DFT results

Formula	Space group	Functional	Computed band-gap energy [eV]
orthorhombic Ta3VSn4	Amm2, orthorhombic	r²SCAN+SOC	0.00
Sr6SnO8	Fm-3m	hybrid DFT (HSE06)	3.97
rhombohedral NaZnTeH	R-3m, rhombohedral	DSH	3.70
orthorhombic La2CuPS5	Ima2, orthorhombic	GW (G0W0 from PBE)	2.55